An O atom (neighbours Ga at 1.84 Å (which has 4 O), Zn at 1.96 Å (4 O), In at 2.04 Å (4 O); 2.08 Å from the defect) at an O vacancy (charge +1; the missing O was bonded to 2 In and 1 Ga; nearest metals In at 2.0 Å, In at 2.2 Å, Ga at 2.8 Å, Zn at 3.8 Å and Zn at 4.0 Å) in low-density amorphous InGaZnO$_{4}$ (5.53 g/cm³) was studied in r2SCAN meta-GGA (remark: a learned potential made the glass; this form is never the stable one in HSE06), where its N$_{s}$↑ − N$_{s}$↓ in the atom's PAW sphere equals 0.005 electrons and its on-site p spin magnetisation within the PAW radius equals 0.046 electrons.

A Ga atom (neighbours O at 1.87, 1.90 and 1.90 Å; H at 1.72 Å; nearest metal Ga at 2.89 Å; 1.57 Å from the defect) at an O vacancy holding one H (charge 0; as H on metal; the missing O was bonded to 3 Ga; nearest metals Ga at 1.6 Å, Ga at 2.0 Å, Ga at 2.1 Å, Ga at 3.3 Å and Ga at 3.4 Å) in amorphous Ga2O3 was studied in HSE06 on r²SCAN geometries (remark: a learned potential made the glass; this form is never the stable one in HSE06), where its N$_{s}$↑ − N$_{s}$↓ in the atom's PAW sphere equals 0.030 electrons, its on-site p spin magnetisation within the PAW radius equals 0.031 electrons and its d-orbital spin population in the atom's PAW sphere equals 0.016 electrons.

Within LAK on r²SCAN geometries, an In atom (neighbours O at 2.06, 2.10, 2.18, 2.20, 2.28 and 2.41 Å; nearest metal Ga at 2.96 Å; 4.02 Å from the defect) at an O vacancy (charge +1; the missing O was bonded to 3 Ga; nearest metals Ga at 1.7 Å, Ga at 1.9 Å, Ga at 2.2 Å, Ga at 3.4 Å and Ga at 3.5 Å) in a-In-Ga-O (cation ratio In:Ga = 1:5) (remark: a learned potential made the glass; this form is never the stable one in HSE06) is found to have a N$_{s}$↑ − N$_{s}$↓ in the atom's PAW sphere of 0.002 electrons, an on-site p spin magnetisation within the PAW radius of 0.002 electrons and a d-orbital spin population in the atom's PAW sphere of 0.001 electrons.

Within HSE06 on r²SCAN geometries, a Ga atom (neighbours O at 1.85, 1.90 and 1.90 Å; nearest metal Zn at 2.89 Å; 1.77 Å from the defect) with the most spin in its sphere at an O vacancy (charge +1; the missing O was bonded to 2 Ga and 2 Zn; nearest metals Ga at 1.8 Å, Ga at 1.8 Å, Zn at 2.3 Å, Zn at 2.4 Å and Zn at 3.5 Å) in a-Ga-Zn-O (cation ratio Ga:Zn = 1:1) (remark: a learned potential made the glass; this form is never the stable one in HSE06) is found to have a N$_{s}$↑ − N$_{s}$↓ in the atom's PAW sphere of 0.104 electrons, an on-site p spin magnetisation within the PAW radius of 0.090 electrons and a d-orbital spin population in the atom's PAW sphere of 0.014 electrons.

A Ga atom (neighbours O at 1.81, 1.84, 1.90 and 1.95 Å; nearest metal Zn at 2.79 Å; 4.5 Å from the defect) at an O vacancy holding one H (charge 0; as H on metal; the missing O was bonded to 1 Ga and 3 Zn; nearest metals Ga at 1.8 Å, Zn at 2.1 Å, Zn at 2.2 Å, Zn at 3.0 Å and Ga at 3.3 Å) in a-Ga-Zn-O (cation ratio Ga:Zn = 1:2) was studied in LAK on r²SCAN geometries (remark: a learned potential made the glass; this form is never the stable one in HSE06), where its N$_{s}$↑ − N$_{s}$↓ in the atom's PAW sphere equals 0.002 electrons, its on-site p spin magnetisation within the PAW radius equals 0.002 electrons and its d-orbital spin population in the atom's PAW sphere equals 0.001 electrons.

Within HSE06 on r²SCAN geometries, a Zn atom (neighbours O at 2.00, 2.00, 2.03 and 2.05 Å; H at 1.76 Å; nearest metal Zn at 2.99 Å; 1.76 Å from the defect) at interstitial H (charge 0; as H on metal; nearest metals Zn at 1.8 Å, Zn at 1.9 Å, Zn at 2.9 Å, Zn at 2.9 Å and Ga at 3.2 Å) in amorphous In-Ga-Zn oxide (In:Ga:Zn = 1:1:4) (remark: a learned potential made the glass; this form is never the stable one in HSE06) is found to have a N$_{s}$↑ − N$_{s}$↓ in the atom's PAW sphere of -0.011 electrons, an on-site p spin magnetisation within the PAW radius of 0.000 electrons and a d-orbital spin population in the atom's PAW sphere of 0.055 electrons.

An H atom (neighbours In at 2.19 Å (which has 5 O); nearest O at 2.55 and 2.68 Å; H at 0.787 Å) at an O vacancy holding two H (charge +1; as H2; the missing O was bonded to 2 In and 2 Zn; nearest metals In at 2.1 Å, Zn at 2.3 Å, In at 2.6 Å, Zn at 3.0 Å and Ga at 3.4 Å) in amorphous multicomponent oxide with In, Ga and Zn cations in a mole ratio of 1:1:2 was studied in HSE06 on r²SCAN geometries (remark: a learned potential made the glass; it may ionize in a larger cell; this form is never the stable one in HSE06), where its N$_{s}$↑ − N$_{s}$↓ in the atom's PAW sphere equals -0.005 electrons.